DFT results

harmonic transition-state theory on rev-vdW-DF2 run on the reaction HCl* → Cl* + H* on Al/Ni-terminated NiAl(110) (remark: this method missed its lab check on barriers) finished: 200 °C forward rate constant, log10(k/s⁻¹) = 11.6, 300 °C forward rate constant, log10(k/s⁻¹) = 11.8, 400 °C forward rate constant, log10(k/s⁻¹) = 11.9, log₁₀(k_−1/s⁻¹), reverse step, per site with θ = 1 for each reacting adsorbate, T = 300 °C = 3.3, log10 of the reaction probability per incident gas molecule at 300 °C = -0.4
harmonic transition-state theory on RPBE//rev-vdW-DF2 run on reaction Rh(CH2CHCHCH2)(Cp)* + O* → Rh(Cp)* + CH2CHCHCH2O* on Rh(211) (remark: the path may rise further; a much lower path may exist; only an estimate, as no saddle converged) finished: log10 of the forward rate constant in s⁻¹ at 200 °C, per site at unit coverages = -4.1, log10 of the forward rate constant in s⁻¹ at 300 °C, per site at unit coverages = -1.2, log10 of the forward rate constant in s⁻¹ at 400 °C, per site at unit coverages = 0.8, log₁₀(k_−1/s⁻¹), reverse step, per site with θ = 1 for each reacting adsorbate, T = 300 °C = -7.1
harmonic transition-state theory on RPBE//rev-vdW-DF2 run on reaction Al(hfac)Cl2* → Al(hfac)Cl* + Cl* on Al-terminated θ-CuAl2(001), hfac: hexafluoroacetylacetonate finished: 200 °C forward rate constant, log10(k/s⁻¹) = 8.4, 300 °C forward rate constant, log10(k/s⁻¹) = 9.1, 400 °C forward rate constant, log10(k/s⁻¹) = 9.7, log₁₀(k_−1/s⁻¹), reverse step, per site with θ = 1 for each reacting adsorbate, T = 300 °C = 5.4, log10 of the reaction probability per incident gas molecule at 300 °C = -3.3
harmonic transition-state theory on RPBE//rev-vdW-DF2 run on MoOCl2(a) → MoOCl(a) + Cl(a) on the Mo(321) facet (remark: no saddle, as the path falls straight to the products) finished: 200 °C forward rate constant, log10(k/s⁻¹) = 13.0, 300 °C forward rate constant, log10(k/s⁻¹) = 13.1, 400 °C forward rate constant, log10(k/s⁻¹) = 13.1, log₁₀(k_−1/s⁻¹), reverse step, per site with θ = 1 for each reacting adsorbate, T = 300 °C = 4.8
harmonic transition-state theory on rev-vdW-DF2 run on CCHO(a) → CCO(a) + H(a) on the Ru(10-11) facet (remark: this method missed its lab check on barriers) finished: 200 °C forward rate constant, log10(k/s⁻¹) = 8.5, 300 °C forward rate constant, log10(k/s⁻¹) = 9.5, 400 °C forward rate constant, log10(k/s⁻¹) = 10.2, log₁₀(k_−1/s⁻¹), reverse step, per site with θ = 1 for each reacting adsorbate, T = 300 °C = 4.7
harmonic transition-state theory on RPBE//rev-vdW-DF2 run on CH2CC(a) → CHCC(a) + H(a) on the Ni(111) facet finished: 200 °C forward rate constant, log10(k/s⁻¹) = 2.8, 300 °C forward rate constant, log10(k/s⁻¹) = 4.6, 400 °C forward rate constant, log10(k/s⁻¹) = 5.8, log₁₀(k_−1/s⁻¹), reverse step, per site with θ = 1 for each reacting adsorbate, T = 300 °C = 6.7
harmonic transition-state theory on rev-vdW-DF2 run on CHC* → CH* + C* on Co/Si-terminated CoSi(100) (remark: this method missed its lab check on barriers) finished: 200 °C forward rate constant, log10(k/s⁻¹) = -2.7, 300 °C forward rate constant, log10(k/s⁻¹) = 0.0, 400 °C forward rate constant, log10(k/s⁻¹) = 1.8
harmonic transition-state theory on RPBE//rev-vdW-DF2 run on reaction Mo(C6H6)* → Mo* + C6H6* on Mo/N-terminated β-Mo2N(001) (remark: DFT didn't follow the whole path) finished: 200 °C forward rate constant, log10(k/s⁻¹) = 0.1, 300 °C forward rate constant, log10(k/s⁻¹) = 2.1, 400 °C forward rate constant, log10(k/s⁻¹) = 3.5, log₁₀(k_−1/s⁻¹), reverse step, per site with θ = 1 for each reacting adsorbate, T = 300 °C = 5.9
harmonic transition-state theory on r²SCAN+rVV10//rev-vdW-DF2 run on reaction Ir(Cp)* → Ir(cyclo[CCHCHCHCH])* + H* on Al/Ir-terminated IrAl(110) (remark: the same calculation in rev-vdW-DF2 missed its lab check on barriers) finished: 200 °C forward rate constant, log10(k/s⁻¹) = 1.8, 300 °C forward rate constant, log10(k/s⁻¹) = 3.6, 400 °C forward rate constant, log10(k/s⁻¹) = 4.8, log₁₀(k_−1/s⁻¹), reverse step, per site with θ = 1 for each reacting adsorbate, T = 300 °C = 4.4
harmonic transition-state theory on optB88-vdW//rev-vdW-DF2 run on *CH2N → *HCN + *H on NiSi2(111) (Si-terminated) (remark: the same calculation in rev-vdW-DF2 missed its lab check on barriers; the barrier may be too low, as DFT didn't follow the whole path) finished: 200 °C forward rate constant, log10(k/s⁻¹) = 1.2, 300 °C forward rate constant, log10(k/s⁻¹) = 3.3, 400 °C forward rate constant, log10(k/s⁻¹) = 4.8, log₁₀(k_−1/s⁻¹), reverse step, per site with θ = 1 for each reacting adsorbate, T = 300 °C = 7.6
harmonic transition-state theory on optB88-vdW//rev-vdW-DF2 run on CH3C(CH2)NH2(a) → CH3C(CH2)NH(a) + H(a) on the Cu(111) facet (remark: the same calculation in rev-vdW-DF2 missed its lab check on barriers) finished: 200 °C forward rate constant, log10(k/s⁻¹) = 1.3, 300 °C forward rate constant, log10(k/s⁻¹) = 3.3, 400 °C forward rate constant, log10(k/s⁻¹) = 4.7, log₁₀(k_−1/s⁻¹), reverse step, per site with θ = 1 for each reacting adsorbate, T = 300 °C = 5.7, log10 of the reaction probability per incident gas molecule at 300 °C = -5.8
harmonic transition-state theory on optB88-vdW//rev-vdW-DF2 run on CH3CH2NHCH3(a) → CH3CHNHCH3(a) + H(a) on the Ir(111) facet (remark: the same calculation in rev-vdW-DF2 missed its lab check on barriers) finished: 200 °C forward rate constant, log10(k/s⁻¹) = 5.4, 300 °C forward rate constant, log10(k/s⁻¹) = 6.7, 400 °C forward rate constant, log10(k/s⁻¹) = 7.6, log₁₀(k_−1/s⁻¹), reverse step, per site with θ = 1 for each reacting adsorbate, T = 300 °C = 3.6, log10 of the reaction probability per incident gas molecule at 300 °C = 0.0
harmonic transition-state theory on optB88-vdW//rev-vdW-DF2 run on reaction CCHCHCHC* → CHCHCHC* + C* on Si-terminated ZrSi2(021) (axes c < a < b) (remark: the same calculation in rev-vdW-DF2 missed its lab check on barriers) finished: 200 °C forward rate constant, log10(k/s⁻¹) = 3.5, 300 °C forward rate constant, log10(k/s⁻¹) = 5.1, 400 °C forward rate constant, log10(k/s⁻¹) = 6.2, log₁₀(k_−1/s⁻¹), reverse step, per site with θ = 1 for each reacting adsorbate, T = 300 °C = 0.7
harmonic transition-state theory on rev-vdW-DF2 run on elementary step cyclo[CH(SiCl2)CHCHCHCH]* ⟶ cyclo[CH(SiCl)CHCHCHCH]* + Cl* on the Si-terminated (111) facet of TiSi2 in the C54 structure (remark: this method missed its lab check on barriers) finished: 200 °C forward rate constant, log10(k/s⁻¹) = 11.2, 300 °C forward rate constant, log10(k/s⁻¹) = 11.5, 400 °C forward rate constant, log10(k/s⁻¹) = 11.7, log₁₀(k_−1/s⁻¹), reverse step, per site with θ = 1 for each reacting adsorbate, T = 300 °C = 11.8
harmonic transition-state theory on r²SCAN+rVV10//rev-vdW-DF2 run on reaction acac* → CH3C(O)CHC(CH2)O* + H* on Si-terminated CoSi2(111), acac: acetylacetonate (remark: the same calculation in rev-vdW-DF2 missed its lab check on barriers) finished: 200 °C forward rate constant, log10(k/s⁻¹) = 6.8, 300 °C forward rate constant, log10(k/s⁻¹) = 7.7, 400 °C forward rate constant, log10(k/s⁻¹) = 8.3, log₁₀(k_−1/s⁻¹), reverse step, per site with θ = 1 for each reacting adsorbate, T = 300 °C = 4.5
harmonic transition-state theory on RPBE//rev-vdW-DF2 run on CH2NC* dissociation into CH2* and CN* on the Al/Rh-terminated RhAl(110) surface finished: 200 °C forward rate constant, log10(k/s⁻¹) = 7.2, 300 °C forward rate constant, log10(k/s⁻¹) = 8.4, 400 °C forward rate constant, log10(k/s⁻¹) = 9.1, log₁₀(k_−1/s⁻¹), reverse step, per site with θ = 1 for each reacting adsorbate, T = 300 °C = 7.0